DFT results

According to TASK, Cu on the Si site near the interface of SiO2 on Si(001) (3.6 Å into the Si from interface 1) (remark: one site in one model; one charge is only metastable) has a (+1/0) charge transition level above the Si VBM of -0.27 eV and a (-1/-2) charge transition level above the Si VBM of 1.08 eV.